DFT-PBE run on Ba2MnReSb4 (I-4m2), +0.75% uniaxial strain along [110] finished: computed band gap = 0.00 eV
PBE+U run on tetragonal EuZnBr₄ (I4₁/a, No. 88) finished: magnetic moment = 1.17 μB/atom